[MACE-MPA-0 (machine-learned potential)] CrHfCN (P4/mmm): mean atomic volume = 10 Å³/atom
[EAM (force field)] Fe3Pt2Ni3 (P4mm), -3% uniaxial strain along [110]: strain energy = 4.629 meV atom⁻¹, uniaxial tensile stress (negative in compression) = -4.718 GPa